PBEsol predicts that the (0 1 0) surface plane of ordered CoSi$_{0.25}$Ge$_{0.75}$ in Cm (film 3.6 angstroms in thickness) has a surface energy of 1.87 J/m².
PBEsol gives the (10-10) surface plane of hcp Ru (film 7.1 angstroms in thickness) (remark: doubtful: it includes the strain energy of another functional's geometry) a surface energy of 3.34 J/m².
PBE predicts that the (1 1 0) surface plane of Ag$_{2}$GaLi in Fm-3m (film 4.5 angstroms in thickness) has a mean distance to the nearest neighbour of 2.740 Å, a distance between the film's outermost nuclei of 2.917 Å and a shortest distance between two atoms of 2.704 Å.
PBEsol gives the (100) surface of Y2AlSi2 in Immm (6.1 Å film) a work function of 3.65 eV.
LDA gives the (11-20) surface plane of ClFTi in P6$_{3}$/mmc (film 6.1 angstroms in thickness) a mean distance to the nearest neighbour of 2.111 Å, a distance between the film's outermost nuclei of 4.561 Å and a shortest distance between two atoms of 1.997 Å.
r2SCANh predicts that As substituting for S in In3GaSe3S in P3m1 (under -3% of biaxial strain in the (0001) plane (on the ordered crystal's own axes), 1 in 4) has a theoretical widest gap near the Fermi level of 1.304 eV and a theoretical gap between filled and empty levels of 0.000 eV.
PBEsol predicts that ordered Ba$_{0.5}$Sr$_{0.5}$Cd$_{2}$P$_{2}$ in C2/m has a bulk modulus of 59 GPa.
SevenNet-l3i5 (machine-learned potential) gives AlInO$_{3}$ in C2/m a formation energy of -2.27 eV per atom.
r²SCAN gives a neutral vacancy on the O sublattice in rock salt MgO (32-atom simulation cell, O-rich chemical potentials) a formation energy of 7.54 eV.
PBE gives the (1 1 0) surface plane of zinc blende AlAs (film 10.0 angstroms in thickness) a theoretical band gap of 0.81 eV. Experiment gives bulk AlAs (F-43m) a band gap of 2.16 eV (approximate).
PBE gives the Sc(Fe) defect in Bi2AlFeO6 (bismuth aluminum iron oxide) in R3, No. 146 (1 in 4) (remark: not the ground state; doubtful: it includes the strain energy of another functional's geometry) a substitution energy of -5.73 eV.
PBEsol+D3 gives the (010) surface of In3AlGa2P3As3 in Cm (6.1 Å film) (remark: doubtful: it includes the strain energy of another functional's geometry) a surface energy of 0.83 J/m².
LAK gives the (11-20) surface plane of ordered Ga$_{0.5}$Al$_{0.5}$Sb in R3m (film 8.7 angstroms in thickness) an ionization energy of 4.85 eV.
PBE gives a C substitutional on N (site 3 of 3) in ordered Hf$_{0.8}$Zr$_{0.2}$N in C2/m (1 out of 15) (remark: doubtful: it includes the strain energy of another functional's geometry) a substitution energy of 0.97 eV.
PW91 predicts that the (1 1 0) surface plane of ordered Ge$_{0.5}$Si$_{0.5}$O$_{2}$ in C222$_{1}$ (film 14.9 angstroms in thickness) has an electron affinity of 3.69 eV.
HSEsol predicts that the (0 0 1) surface plane of Ge$_{2}$O$_{6}$Ti in C2 (film 5.8 angstroms in thickness) has an electron affinity of 4.21 eV.
r²SCAN gives Ta3VSe8 in C2/m a density of states within about 0.4 eV of the Fermi level of 0.401 states/eV per atom.
WC gives BaSrTiVO6 in Pmmm (remark: doubtful: the smearing may have much effect on the result) a magnetic moment of 0.09 μB per atom.
r²SCAN predicts that B4 MgS has a lattice constant a of 4.022 Å and a lattice constant c of 6.446 Å.
PBEsol predicts that CHf in Immm has a volume of 12.2 Å³ per atom.
r²SCAN gives a neutral vacancy on the Mo sublattice (11-fold site) in Al$_{8}$Mo$_{3}$ in C2/m (33 atoms per supercell) a mean outward shift of the defect site's first shell of neighbours of -0.004 Å and a largest shift of a host atom of 0.188 Å.
PBE gives AgLi$_{6}$Zn in R-3m a density of states within about 0.2 eV of the Fermi level of 0.439 states/eV per atom.
PBE gives a Bi substitutional on Zr (site 1 of 2) in ordered ZrGe$_{0.5}$Si$_{0.5}$O$_{4}$ in I-4 (1 out of 4) a theoretical widest gap near the Fermi level of 3.042 eV and a theoretical gap between filled and empty levels of 0.000 eV.
r²SCAN predicts that the (010) surface of Ta2Nb2CN3 in C2/m (7.5 Å film) (remark: doubtful: it includes the strain energy of another functional's geometry) has a surface energy of 2.95 J/m².